Calculated properties

We ran a mean-field microkinetic model on r²SCAN+rVV10//rev-vdW-DF2 (worse than guessing on published processes) on thermal ALD of Ru on Ru(0001) using Ru(CH₂CHCH₂)₂(COD) followed by O₃ (doses: 10 Pa for 2 s then 100 Pa for 10 s, with 5 s purges, cod: 1,5-cyclooctadiene) (remark: this model missed its lab check; the model has no sink for the precursor's carbon, so any that stays limits growth; no growth of Ru, with solid C favoured; that may be false, as this functional puts deposition too far uphill) and found that its net Ru growth per cycle (400 °C) is 0.00 atoms/nm².